Computed values

We ran DFT-r2SCAN on the (110) face of MgY2Ag (#123) (7.8 Å film) and found that its mean nearest-neighbour distance is 3.109 Å, its slab thickness between the outermost nuclei is 5.330 Å and its shortest interatomic distance is 2.998 Å. When the (110) surface of Sc3VRu4 (P4/mmm) (8.8 Å film) is calculated with DFT-r2SCAN, the mean nearest-neighbour distance is 2.594 Å, the slab thickness between the outermost nuclei is 6.876 Å and the shortest interatomic distance is 2.410 Å. We ran DFT-r2SCAN on the (010) face of Ti3Se (#63) (14.1 Å film) and found that its mean nearest-neighbour distance is 2.581 Å, its slab thickness between the outermost nuclei is 12.85 Å and its shortest interatomic distance is 2.537 Å. When the (110) face of FePt2Au (#123) (7.8 Å film) is calculated with DFT-PBEsol, the mean nearest-neighbour distance is 2.617 Å, the slab thickness between the outermost nuclei is 6.163 Å and the shortest interatomic distance is 2.521 Å. When a (111) thin film of YSn3 (about 11 Å thick, with Ga for the outermost Sn) is calculated with DFT-PBEsol, the mean nearest-neighbour distance is 2.987 Å, the out-of-plane distance between the outermost atoms is 7.658 Å and the substituent–host NN distance in the slab is 3.073 Å. When the (11-20) face of Ti3VC2P2 (#156) (4.7 Å film) is calculated with DFT-r2SCAN, the mean nearest-neighbour distance is 2.119 Å, the slab thickness between the outermost nuclei is 3.707 Å and the shortest interatomic distance is 1.945 Å. When the (010) surface of BaAu2VSe4 (I222) (7.8 Å film) is calculated with DFT-r2SCAN, the mean nearest-neighbour distance is 2.505 Å, the slab thickness between the outermost nuclei is 7.069 Å and the shortest interatomic distance is 2.353 Å. We ran DFT-r2SCAN on the (11-20) face of YCuS2 (#156) (5.8 Å film) and found that its mean nearest-neighbour distance is 2.351 Å, its slab thickness between the outermost nuclei is 4.191 Å and its shortest interatomic distance is 2.212 Å.